Relaxed structures from a DFT study of the reaction SiH2I2* → SiH2I* + I* on Si-terminated tetragonal MoSi2(112) precovered with 4.0 PF3 per nm²

They can include metastable forms and reference structures, such as a clean host or a free molecule. Learned potentials proposed many of the starting structures, and made any amorphous part.

A slab (F15Mo24P5Si60), relaxed in rev-vdW-DF2 with the first 48 atoms held:
104
Lattice="12.8556 0 0 -3.222 9.6417 0 0 0 27.5" pbc="T T F"
Si 3.178 3.18 6
Si 9.606 3.18 6
Si -0.039 6.394 6
Si 6.389 6.394 6
Si 3.172 9.608 6
Si 9.6 9.608 6
Si 5.609 2.397 6.673
Si 12.036 2.397 6.673
Si 2.392 5.611 6.673
Si 8.82 5.611 6.673
Si -0.825 8.825 6.673
Si 5.603 8.825 6.673
Mo 1.581 1.583 7.321
Mo 8.009 1.583 7.321
Mo 4.793 4.797 7.321
Mo 11.22 4.797 7.321
Mo 1.576 8.011 7.321
Mo 8.004 8.011 7.321
Si 3.982 0.769 7.968
Si 10.41 0.769 7.968
Si 0.765 3.983 7.968
Si 7.193 3.983 7.968
Si 3.977 7.197 7.968
Si 10.404 7.197 7.968
Si 3.196 3.199 8.641
Si 9.624 3.199 8.641
Si -0.02 6.413 8.641
Si 6.407 6.413 8.641
Si 3.191 9.627 8.641
Si 9.619 9.627 8.641
Mo 5.597 2.385 9.289
Mo 12.024 2.385 9.289
Mo 2.38 5.599 9.289
Mo 8.808 5.599 9.289
Mo -0.836 8.813 9.289
Mo 5.591 8.813 9.289
Si 1.57 1.571 9.937
Si 7.997 1.571 9.937
Si 4.781 4.785 9.937
Si 11.209 4.785 9.937
Si 1.564 7.999 9.937
Si 7.992 7.999 9.937
Si 4 0.787 10.609
Si 10.428 0.787 10.609
Si 0.784 4.001 10.609
Si 7.212 4.001 10.609
Si 3.995 7.215 10.609
Si 10.423 7.215 10.609
Mo 6.395 0.02 11.335
Mo 3.178 3.165 11.261
Mo 9.598 3.216 11.345
Mo 6.418 6.358 11.283
Mo 9.63 9.581 11.297
Mo -0.043 6.444 11.375
Si 12.049 2.377 11.832
Si 5.521 2.482 11.841
Si 8.749 5.65 11.788
Si -0.871 8.896 11.777
Si 5.605 8.768 11.912
Si 2.411 5.584 11.997
Si 8.179 1.495 12.491
Si -1.498 4.749 12.571
Si 1.802 8.021 12.645
Si 1.597 1.568 12.662
Si 8.014 7.965 12.704
Si 4.777 4.774 12.808
Mo 10.502 0.743 13.12
Mo 0.801 3.939 13.122
Mo 4.08 7.187 13.154
Mo 3.934 0.843 13.276
Mo 7.21 3.934 13.332
Mo -2.414 7.219 13.345
Si 3.119 3.216 13.835
Si 6.291 1.405 13.886
Si 6.426 6.365 13.857
Si 9.563 9.544 13.866
Si 9.608 2.823 14.024
Si 9.382 5.075 13.982
Si -0.202 8.298 13.958
Si 0.071 6.057 14.056
Si -0.465 2.174 14.349
Si 5.973 8.66 14.454
Si 2.914 5.423 14.782
Si 3.479 8.887 14.856
P 3.705 0.984 15.602
P 6.936 3.953 15.673
P 10.24 7.253 15.691
F 2.283 1.271 16.264
F 5.611 4.449 16.38
F 8.836 7.525 16.37
F 4.499 2.031 16.489
F 7.925 4.864 16.535
F 0.832 9.373 16.538
F 7.17 2.649 16.557
F 10.63 5.975 16.564
F -1.792 8.283 16.578
P 12.071 2.039 16.702
P 4.676 8.898 16.8
F 10.783 2.751 17.241
F 8.932 0.351 17.306
F 5.295 7.55 17.344
F 12.011 0.696 17.505
F 0.295 2.817 17.521
F 3.672 9.125 18.017
